According to r2SCAN, AcPdSn (space group P-6m2) has a mass density of 9.06 g cm⁻³, a decomposition energy (negative if stable) of -26 meV atom⁻¹, a cohesive energy of the solid of 4.55 eV/atom and a density of states at the Fermi energy of 0.65 per eV per atom.
According to r²SCAN+rVV10, LuHg2 (space group P6/mmm) has a mass density of 14.30 g cm⁻³, a decomposition energy (negative if stable) of 13 meV atom⁻¹, a cohesive energy of the solid of 2.44 eV/atom and a density of states at the Fermi energy of 0.49 per eV per atom.
According to r²SCAN+rVV10, TaWO₅(OH) (space group Cm, #8) has a mass density of 6.91 g cm⁻³ and a cohesive energy of the solid of 6.42 eV/atom.
At the r²SCAN+rVV10 level, Cs₃PdClF₄ (space group P2/m, #10) shows a mass density of 3.74 g cm⁻³ and a cohesive energy of the solid of 3.62 eV/atom.
At the r2SCAN level, Sc₃BCF (space group P3̄m1, #164) shows a mass density of 3.43 g cm⁻³, a cohesive energy of the solid of 5.93 eV/atom and a density of states at the Fermi energy of 0.336 per eV per atom.
At the r²SCAN+rVV10 level, KBaP (space group P6̄2m, #189) shows a mass density of 3.56 g cm⁻³, a decomposition energy (negative if stable) of 42 meV atom⁻¹ and a cohesive energy of the solid of 3.08 eV/atom.
At the r²SCAN+rVV10 level, PbIn₂Se₄ (space group R3̄m, #166) shows a mass density of 6.77 g cm⁻³, a decomposition energy (negative if stable) of 29 meV atom⁻¹ and a cohesive energy of the solid of 3.39 eV/atom.
According to r2SCAN, Sb₅Te₄ (space group C2/m, #12) (spin-paired calculation) has a mass density of 6.09 g cm⁻³, a cohesive energy of the solid of 2.51 eV/atom and a density of states at the Fermi energy of 0.027 per eV per atom.
At the r2SCAN level, Rb4LiGaO4 (space group I222) shows a mass density of 4.36 g cm⁻³, a decomposition energy (negative if stable) of 17 meV atom⁻¹ and a cohesive energy of the solid of 3.53 eV/atom.
In experiments on ZnO2 (Pa-3), the density is 5.5 g/cm³ (298 K). According to r2SCAN, pyrite-type ZnO₂ has a mass density of 5.59 g cm⁻³, a decomposition energy (negative if stable) of 213 meV atom⁻¹ and a cohesive energy of the solid of 3.27 eV/atom.
According to r²SCAN+D4, ZrCl₂ (space group P6₃/mmc, #194) has a mass density of 4.10 g cm⁻³ and a decomposition energy (negative if stable) of -95 meV atom⁻¹.
According to r²SCAN+rVV10, K2Te2 (space group Immm) has a mass density of 3.21 g cm⁻³, a decomposition energy (negative if stable) of 58 meV atom⁻¹ and a cohesive energy of the solid of 2.67 eV/atom.